{"compound": "gas-phase oxygen transfer Rh(Me-amd)(CO)2 + N2O → RhO(Me-amd)(CO)2 + N2", "system": "Me-amd: N,N'-dimethylacetamidinate", "method": "PBE0-D3(BJ)//ωB97X-D3(BJ)", "remark": "the same calculation in ωB97M-V missed its lab check on activation energies; part of the path wasn't followed, so the barrier may be higher; a far lower saddle may exist", "activation enthalpy at 298 K (from separated reactants, singlet path) [kJ/mol]": 191.6}
{"compound": "clean InP(001)-2×4 with mixed dimers", "system": "reaction NH3(g) → NH2* + H* (dissociative adsorption; NH2 goes to the In atom and H to the P atom) at the two atoms of one dimer (bare In and bare P), 2.77 nm² cell", "method": "rev-vdW-DF2//r2SCAN+rVV10", "remark": "not checked against measurements", "adsorption energy before reaction (negative if bound) [eV]": -0.74, "reaction energy (from the separated reactants to the product) [eV]": 0.00}
{"compound": "hydroxylated (101) face of α-cristobalite SiO2 with 4.9 OH nm⁻² present as single silanols", "system": "band of the symmetric C-H stretch of CH3 bonded to O (3 modes per cell) at the reacting site before the step O-Hf(OMe)3* → O-HfH(OMe)2* + H2C=O (earlier: Hf(OMe)4 monomer binds at O-H and loses OMe as MeOH), 1.6 nm² cell", "method": "rev-vdW-DF2", "mean length of the stretching bonds [Å]": 1.104}
{"compound": "gaseous Ru(CH3N(CH3)NH)Cl3", "method": "ωB97X-D3(BJ)", "remark": "a ground state's spin is unsure", "dipole moment [D]": 8.05}
{"compound": "Ru", "space_group": "P63/mmc", "system": "unsupported (0001) film with a thickness of 2.99 nm, made, 14 atomic layers, with 7.9 F atoms/nm² adsorbed in an ordered layer on the top face, 300 K, current along [11-20]", "method": "RPBE on rescaled r2SCAN geometries", "remark": "not checked against measurements", "ballistic conductance per width [G₀/nm]": 52.0, "ballistic conductance per cross-sectional area [×10¹⁵ S/m²]": 1.34, "ratio to the bulk's ballistic conductance per area": 0.931, "ratio to the bulk's conductivity (at the same constant relaxation time)": 0.747, "ratio to the clean film's ballistic conductance (along the same crystal direction)": 0.903}
{"compound": "Co", "space_group": "Fm-3m", "system": "unsupported (110) film with a thickness of 1.84 nm, made, 15 atomic layers, 300 K, current along [1-10]", "method": "r2SCAN on rescaled PBEsol geometries", "remark": "not checked against measurements; a lower magnetic state may have been missed", "ballistic conductance per width [G₀/nm]": 28.4, "ballistic conductance per cross-sectional area [×10¹⁵ S/m²]": 1.18, "ratio to the bulk's ballistic conductance per area": 0.909, "ratio to the bulk's conductivity (at the same constant relaxation time)": 0.901, "share of the ballistic conductance in the majority spin channel [%]": 50}
{"compound": "gas-phase dissociation MoCl3(OEt) → MoCl3 + OEt", "method": "CCSD(T)//ωB97X-D3(BJ)", "remark": "not checked against measurements; a structure keeps a stray imaginary mode", "bond dissociation energy at 0 K [eV]": 3.39}
{"compound": "gaseous ZrPh(OMe)2", "system": "name: dimethoxo(phenyl)zirconium", "method": "ωB97M-V//ωB97X-D3(BJ)", "remark": "not checked against measurements", "adiabatic ionization energy (the cation is rearranged) [eV]": 5.60}
{"compound": "amorphous HfO2 with 6.7 F per nm²", "system": "C atom (bonded to O and 2 C; one of 2 alike) of intact adsorbed acetylacetone (enol), coverage 0.84 per nm²", "method": "PBEsol ΔSCF on r2SCAN+rVV10 geometries", "remark": "not checked against measurements; one small patch, and a learned potential made the glass; the surface is metastable, as it has a lower form; less sure, as electrons probably drifted into a level that the hole pulls down", "core-level C 1s binding-energy shift (relative to C bonded to O and 2 C in gaseous Hacac, C-O 1.25 Å, C-C 1.43 to 1.50 Å) [eV]": 0.62}
{"compound": "clean (110)-oriented NiAl surface", "system": "Cl atom (bonded to W, and to Ni of the surface) of intact adsorbed WCl6, coverage 1.08 per nm²", "method": "RPBE ΔSCF on r2SCAN+rVV10 geometries", "remark": "not checked against measurements; partly dissociated, with a bond stretched by over 18%; may be in another magnetic state; at best metastable, as a reacted form is lower", "core-level Cl 2p3/2 binding-energy shift (relative to Cl bonded to W in gaseous WCl6, after adding the adsorbate-free surface's work function) [eV]": -2.06}
{"compound": "Si(100)-(2×1) with the dangling bond of each dimer atom saturated by H", "system": "gain peak (mostly the C-C stretch of CH3 bonded to C) in the infrared difference spectrum (after less before, reacting groups only, field normal to the surface, 20 cm-1 line width) of the step Si-H* + Ir(acac)3 → Si-Ir(acac)2* + Hacac, 1.2 nm² cell", "method": "r2SCAN+rVV10", "remark": "not checked against measurements; the product may have lower forms", "infrared intensity gained (per cell, as that of one line of the same height) [km/mol]": 4.2}
{"compound": "fluorine-terminated germanium (110) with one Ge-F bond per top-layer atom", "system": "etch step (*Ge)(*GeF)2GeF + HF(g) → (*GeF)2GeF2 + *GeH (HF breaking the Ge-Ge back bond), 1.36 nm² cell", "method": "r2SCAN+rVV10", "length of the new Ge-F bond in the product [Å]": 1.74, "length of the new Ge-H bond in the product [Å]": 1.54}
{"compound": "the aqueous cleavage of the Si-N bond of SiF3-NHSiH3 (a cluster model of silicon nitride) by HF", "system": "2 further explicit waters, etchant at 1 mol/L, associative path", "method": "PBE0-D3(BJ)/SMD//B3LYP-D4", "remark": "this method missed its lab check; no saddle was found, so a constrained structure stands in for it", "Gibbs energy of the fourth transition state relative to the separated reactants (Si-N breaks, 25 °C) [kJ/mol]": 1.2}
{"compound": "3C-SiC", "space_group": "F-43m", "system": "B on C's site next to B on C's site, 3C polytype, charge +1, spin 1/2, about Cs symmetry, nucleus: C with 4 Si at 1.89 to 1.90 Å, 2.97 Å from the atom with the most spin", "method": "DD-PBE0 on HSE06 geometries", "remark": "probably depends on the cell's size", "isotropic ¹³C hyperfine coupling a [MHz]": 17.9, "axial ¹³C hyperfine coupling b (A∥ = a + 2b) [MHz]": 11.0, "net spin on the atom (in its Voronoi cell) [electrons]": 0.106}
{"compound": "amorphous TiSi2O6", "system": "reaction Ti-O + NH3 → Ti-NH2 + H-O of one molecule with one Ti-O bond, at one 1.82 Å bond picked for a low transition state, with the attacked Ti bonded to 6 O, and the leaving O to 1 Si and 1 Ti at an angle of 140° to the bond, before the molecule comes", "method": "r2SCAN+rVV10", "remark": "a learned potential made the glass", "Bader charge of the attacked Ti [e]": 2.30, "Bader charge of the leaving O [e]": -1.37}
{"compound": "single sodium adatom supported on monolayer PtS2 in the 1T phase", "method": "transition-state theory on r2SCAN+rVV10", "remark": "this method missed its lab check on barriers; may depend on the cell and k-mesh", "rate per path of hopping in the easiest direction (25 °C) [s⁻¹]": 4.5e+10, "rate per path of hopping in the easiest direction (100 °C) [s⁻¹]": 1e+11}
{"compound": "vacuum-separated HfO2 (001) slab containing 6 cation planes and constructed from the non-centrosymmetric orthorhombic structure (space group Pca2_1)", "system": "polar axis c, 1×2 cell, with 2 × (OH⁻ added on the positive face and H⁺ added on the negative face), doped with 1 Al for Hf and 1 interstitial H per 52 Å² cell, dopants in the outermost cation layer at the polarization's positive face", "method": "r2SCAN+rVV10", "remark": "not checked against measurements", "mean change on doping in the bond vectors of cation layer 1 (counted from the polarization's positive face) [Å]": 0.15, "mean change on doping in the bond vectors of cation layer 2 (counted from the polarization's positive face) [Å]": 0.05, "mean change on doping in the bond vectors of cation layer 3 (counted from the polarization's positive face) [Å]": 0.02, "mean change on doping in the bond vectors of cation layer 4 (counted from the polarization's positive face) [Å]": 0.01, "mean change on doping in the bond vectors of cation layer 5 (counted from the polarization's positive face) [Å]": 0.00, "mean change on doping in the bond vectors of cation layer 6 (counted from the polarization's positive face) [Å]": 0.00}
{"compound": "β-Ga2O3", "system": "gallium-site palladium (Pd_Ga), on the Ga site with 6 O neighbours at a mean 2.00 Å, net spin 1 μB at charge 0 and 2 μB at charge -1", "method": "DD-r2SCAN", "remark": "such barriers missed their lab check, and real ones can be far lower", "classical capture barrier from the configuration-coordinate curves (electron capture at charge 0) [eV]": 0.07, "Marcus capture barrier (electron capture at charge 0) [eV]": 0.09}
{"compound": "bond cleavage in adsorbed SiBr2I2 yielding SiBr2I* + I* on the Mo/Si termination of tetragonal MoSi2(110)", "method": "rev-vdW-DF2", "remark": "this method missed its lab check; the barrier may be too low, as DFT didn't follow the whole path", "activation barrier from the adsorbed reactant [eV]": 0.29, "energy of the transition state relative to the gas-phase reactant [eV]": -2.69}
{"compound": "Ni3Al", "space_group": "Pm-3m", "system": "S trapped at a vacancy of Al, S next to 12 Ni", "method": "RPBE on rescaled r2SCAN geometries", "remark": "not checked against measurements; run without spin, though r2SCAN would give the crystal moments", "binding energy of interstitial S to the vacancy (positive if they attract, without zero-point energy) [eV]": 2.53, "binding energy of interstitial S to the vacancy (positive if they attract, with zero-point energy from r2SCAN) [eV]": 2.59}
{"compound": "a-Ga-Zn-O (cation ratio Ga:Zn = 2:1)", "system": "Ga atom (bonded to 4 O at 1.81 to 1.87 Å) (the 3rd highest in coupling of 3 such), defect-free, quenched sample 5", "method": "r2SCAN with semicore states", "remark": "such values missed their lab check; a learned potential made the glass", "quadrupole coupling C_Q of ⁷¹Ga [MHz]": -14.7}
{"compound": "monoclinic ZrO2", "system": "nitrogen–lanthanum defect pair (N_O–La_Zr), charge +3, spin 1/2, on the O site with 3 Zr at a mean 2.09 Å, about C1 symmetry, nucleus: O with 1 N at 1.36 Å and 3 Zr at 2.30 to 2.36 Å, 1.36 Å from the atom with the most spin", "method": "HSE06", "net p spin on the atom (in its PAW sphere) [electrons]": 0.092}
{"compound": "TaC", "space_group": "Fm-3m", "system": "free-standing 1.12 nm thick (100) film, 5 atomic layers", "method": "PBEsol + non-self-consistent spin-orbit coupling on rescaled r2SCAN geometries", "density of states at the Fermi level [states/(eV atom)]": 0.329}
{"compound": "reaction 1/2 [RhCl(PF3)2]2(g) + 1/4 CH3OH(g) → Rh(s) + 2 PF3(g) + 1/4 CO(g) + HCl(g)", "method": "ωB97M-V with measured sublimation enthalpies", "remark": "this method missed its lab check", "reaction enthalpy at 298 K [eV]": 0.89}
{"compound": "hexacoordinate site on the (01-12) face of GaF3", "system": "reaction Ga* + 3 F* + H(Me2amd)(g) → Ga vacancy + GaF2(Me2amd)(g) + HF(g) (Me2amd = N,N'-dimethylacetamidinate) at a top Ga atom (originally bonded to 6 F), 2.01 nm² cell", "method": "ωB97M-V//r2SCAN+rVV10", "remark": "r2SCAN+rVV10 missed its lab check on which materials etch", "overall reaction energy per atom removed [eV]": 3.66}
{"compound": "SiCl3N(CH3)2 adsorbed on the Si/Ti-terminated Ti5Si3(0001) surface", "method": "rev-vdW-DF2", "remark": "the program warned about an electronic state; some starts fell apart, so it may be short-lived", "shortest bond from adsorbate N to surface Ti [Å]": 2.47, "shortest bond from adsorbate Cl to surface Ti [Å]": 2.57, "C-N bond length within the adsorbate [Å]": 1.50, "N-Si bond length within the adsorbate [Å]": 1.76, "longest Si-Cl bond length within the adsorbate [Å]": 2.16}
{"compound": "bare NiO(100)", "system": "ligand transfer O* + SF4 → O-SF3* + F*, which hands F to a top Ni atom (originally bonded to 5 O), 1.38 nm² cell", "method": "ωB97M-V//r2SCAN+rVV10", "remark": "not checked against measurements", "adsorption energy before reaction (negative if bound) [eV]": -0.88, "reaction energy (from the separated reactants to the product) [eV]": -0.56}
{"compound": "SiH4 on Si-terminated NiSi2(111) with 7.8 Cl atoms per nm² preadsorbed", "system": "1.15 nm² cell", "method": "RPBE//rev-vdW-DF2", "remark": "the same calculation in rev-vdW-DF2 missed its lab check on clean surfaces", "adsorption energy (negative if bound) [eV]": 0.06, "change in adsorption energy from the clean surface (positive if weaker) [eV]": -0.04}
{"compound": "reaction of SiH(CH3)3 with CH3CH2OH to form SiH(CH3)2(OCH2CH3) and CH4 in the gas phase", "method": "CCSD(T)//ωB97X-D3(BJ)", "remark": "the same calculation in ωB97M-V missed its lab check on activation energies", "activation enthalpy at 298 K (from separated reactants, singlet path) [kJ/mol]": 175.5}
{"compound": "zinc-blende SiGe", "space_group": "F-43m", "system": "Au on Si's site, an ordered alloy, charge +1, spin 1, about C1 symmetry, nucleus: Au with 4 Ge at 2.49 to 2.53 Å, part of the defect and with the most spin", "method": "HSE06", "remark": "transition-metal guests' couplings missed their lab check; the ground state is unsure; the orbital term is left out, and may be large", "isotropic ¹⁹⁷Au hyperfine coupling a [MHz]": -37.7, "axial ¹⁹⁷Au hyperfine coupling b (A∥ = a + 2b) [MHz]": -7.60}
{"compound": "Ge(OH)3-GeH3 germanium cluster model with its Ge-Ge bond oxidized by H2O2 and HCl in aqueous solution", "system": "3 further explicit waters, etchant at 1 mol/L, its parts already together, multistep oxidation", "method": "PBE0-D3(BJ)/SMD//B3LYP-D4", "remark": "this method missed its lab check; the change with temperature is unreliable; a lower path may exist; ωB97M-V's barriers for Ge and SiGe are far above those from measured etch rates", "log10 of the Eyring rate per bond in s⁻¹ (80 °C, 1 mol/L of preassociated etchant)": -5.2}
{"compound": "wurtzite AlN", "space_group": "P63mc", "system": "zirconium–oxygen defect pair (Zr_Al–O_N), charge 0, spin 1, about Cs symmetry, nucleus: Al with 1 O at 1.82 Å and 3 N at 1.85 to 1.88 Å, 3.21 Å from the atom with the most spin, mean of 2 alike", "method": "DD-PBE0 on HSE06 geometries", "remark": "the ground state is unsure; the isotropic part lacks core polarization", "isotropic ²⁷Al hyperfine coupling a [MHz]": 5.16, "axial ²⁷Al hyperfine coupling b (A∥ = a + 2b) [MHz]": 0.50}